Computed values

HSE run on HfZr5N6 (P-6m2, no. 187), neutral hafnium vacancy (V_Hf), 48-atom supercell, referenced to the pure elements (remark: doubtful: it includes the strain energy of another functional's geometry) finished: formation energy = 4.34 eV
GGA-PBEsol run on In4Se3S, neutral In vacancy (site 3 of 8) in a sheet, 32-atom cell, from the pure elements (remark: doubtful: the cells may differ in a second way, such as a distortion that only some of them made, so their differences needn't come from the stated change) finished: formation energy = 2.37 eV
r²SCAN run on BaRhPd2Ga4 (R-3m, no. 166), neutral gallium vacancy (V_Ga) (13-fold site), 32-atom supercell, referenced to the pure elements finished: formation energy = 1.44 eV
HSE run on Sr2HfPtO6 (C2/m, no. 12), neutral oxygen self-interstitial (O_i), 30-atom supercell, referenced to the pure elements finished: formation energy = 1.67 eV
r²SCAN run on BaThP2O8 (C2/c, no. 15), neutral oxygen vacancy (V_O) (site 1 of 4), 48-atom supercell, referenced to the pure elements finished: formation energy = 4.92 eV
r²SCAN run on Cs2ZrO3 (Cmcm, no. 63), neutral zirconium vacancy (V_Zr), 36-atom supercell, referenced to the pure elements (remark: doubtful: it includes the strain energy of another functional's geometry) finished: formation energy = 16.05 eV
r²SCAN run on Ga4N3As (Pm, no. 6), neutral arsenic vacancy (V_As) (site 1 of 2), 32-atom supercell, referenced to the pure elements finished: formation energy = 0.11 eV
AM05 run on ordered Sn0.25Ge0.125Si0.625 (P3m1, no. 156), neutral silicon self-interstitial (Si_i), 64-atom supercell, referenced to the pure elements (remark: doubtful: it includes the strain energy of another functional's geometry) finished: formation energy = 1.90 eV
MS1 run on Nb4ZnAlC2 (P-6m2), neutral Zn-on-C antisite, 32-atom cell, from the pure elements (remark: doubtful: it includes the strain energy of another functional's geometry) finished: formation energy = 5.11 eV
GGA-PBEsol run on NaCoNi2O6 (C2/m, no. 12), neutral oxygen vacancy (V_O) (site 1 of 2), 30-atom supercell, referenced to the pure elements finished: formation energy = 2.18 eV
GGA-PBEsol run on Ti6Cu5Al (P4mm, no. 99), neutral copper vacancy (V_Cu) (site 1 of 5), 48-atom supercell, referenced to the pure elements finished: formation energy = 1.31 eV
r2SCAN+D3(BJ) run on SbP (R3m, no. 160), neutral phosphorus vacancy (V_P), 32-site supercell, μ_Sb at the Sb-rich limit (remark: doubtful) finished: formation energy = 1.56 eV
SCAN run on Mg2Ni3Si Laves phase, neutral magnesium vacancy (V_Mg), 24-atom supercell, referenced to the pure elements (remark: doubtful: it includes the strain energy of another functional's geometry) finished: formation energy = 2.33 eV
MACE-MPA-0 (machine-learned potential) run on AgGeAsO5 (C2/c, no. 15), neutral oxygen vacancy (V_O) (site 2 of 3), 32-atom supercell, referenced to the pure elements finished: formation energy = 1.83 eV
r²SCAN run on Ba4NiO6 (R-3c, no. 167), neutral lithium at an interstitial site (Li_i), 44-atom supercell, referenced to the pure elements finished: formation energy = -0.76 eV
GGA-PBEsol run on Y6GaBi2 (P-62m, no. 189), neutral yttrium vacancy (V_Y) (11-fold site), 27-atom supercell, referenced to the pure elements finished: formation energy = 1.86 eV
SevenNet-l3i5 (machine-learned potential) run on HfTaFe4 (F-43m, no. 216), neutral antisite tantalum on the iron sublattice (Ta_Fe), 24-atom supercell, referenced to the pure elements finished: formation energy = 0.63 eV
vdW-DF-C09 run on ordered Zr0.5Ti0.5O2 (I41md, no. 109), neutral zirconium vacancy (V_Zr), 36-atom supercell, referenced to the pure elements (remark: doubtful: it includes the strain energy of another functional's geometry) finished: formation energy = 16.55 eV
optB88-vdW run on MgMn2Rh3 (P4/mmm, no. 123), neutral antisite rhodium on the manganese sublattice (Rh_Mn), 24-atom supercell, referenced to the pure elements (remark: doubtful: it includes the strain energy of another functional's geometry) finished: formation energy = 1.03 eV
r2SCAN+rVV10 run on Zr2MnPt9 (P4/mmm, no. 123), neutral platinum vacancy (V_Pt) (site 3 of 4), 24-atom supercell, referenced to the pure elements (remark: doubtful: it includes the strain energy of another functional's geometry) finished: formation energy = 2.43 eV
SevenNet-l3i5 (machine-learned potential) run on FeCoNiB3 (Cm, no. 8), neutral nickel vacancy (V_Ni) (site 1 of 2), 36-atom supercell, referenced to the pure elements finished: formation energy = 0.95 eV
HSE run on CaIn2SnTe4 (P2/m, no. 10), neutral calcium self-interstitial (Ca_i), 32-atom supercell, referenced to the pure elements (remark: doubtful: it includes the strain energy of another functional's geometry) finished: formation energy = -1.47 eV
r²SCAN run on ScNiZn3 (Pm-3m, no. 221), neutral zinc self-interstitial (Zn_i), 30-atom supercell, referenced to the pure elements finished: formation energy = 0.96 eV
MS-PBEl run on Pt3NiCuAl7 (Amm2, no. 38), neutral aluminum vacancy (V_Al) (site 2 of 5), 24-atom supercell, referenced to the pure elements (remark: doubtful: it includes the strain energy of another functional's geometry) finished: formation energy = 2.60 eV
PET-OMat-S (machine-learned potential) run on ordered Hg0.25Zn0.75S (R3m, no. 160), neutral sulfur vacancy (V_S) (site 4 of 8), 48-atom supercell, referenced to the pure elements finished: formation energy = 3.66 eV
GGA-PBEsol run on ScHfN2 (P63/mmc, no. 194), neutral nitrogen vacancy (V_N), 32-atom supercell, referenced to the pure elements finished: formation energy = 3.82 eV
PET-OMat-S (machine-learned potential) run on Sc2VPt9 (P4/mmm, no. 123), neutral platinum vacancy (Vac_Pt) (site 2 of 4), 24-atom supercell, referenced to the pure elements finished: formation energy = 1.79 eV
rVV10 run on InSb3SeTe5 (R3m), neutral Se-on-Te antisite (site 4 of 5), 40-atom cell, from the pure elements finished: formation energy = -0.15 eV
LDA run on BaAl2Sn2 (I4/mmm, no. 139), neutral aluminum vacancy (V_Al), 25-atom supercell, referenced to the pure elements (remark: doubtful: it includes the strain energy of another functional's geometry) finished: formation energy = 0.11 eV
PET-OMAD-S+D3(BJ) (machine-learned potential) run on Ga3Al4P2As5 (I-4m2), neutral Ga vacancy (next to 2 As and 2 P), 28-atom cell, from the pure elements finished: formation energy = 3.88 eV
LDA run on PbSnS2 (P3m1, no. 156), neutral lead vacancy (V_Pb), 36-atom supercell, referenced to the pure elements finished: formation energy = 0.95 eV
GGA-PBEsol run on GaAlNAs (P2221), neutral As vacancy, 32-atom cell, from the pure elements finished: formation energy = -0.37 eV